Simulation summary

Q: What does r2SCAN+U give for Na3FeIn2O6 (C2/m)?
A: The average on-site plus induced spin moment μ$_s$ per Fe is 5 μ_B.

Task: estimate the r2SCAN+rVV10 result for Ba2MgBr6 (P21/c).
Answer: unsigned quadrupole coupling constant (QCC) of Mg 3.19 MHz and highest Mg NQR frequency 0.855 MHz

Task: estimate the r2SCAN+rVV10 result for HgVO3 (P-1).
Answer: rigidity modulus 22.4 GPa, elastic modulus (E) 58.8 GPa, Poisson ratio (ν) 0.31, mass per unit volume 7.09 g/cm³, inverse volume compressibility 39.5 GPa and A$_U$ 3.3

Task: estimate the r2SCAN+rVV10 result for CsYCoSe3 (Cmcm).
Answer: separation of the two highest valence bands in the VBM spin channel 0.09 eV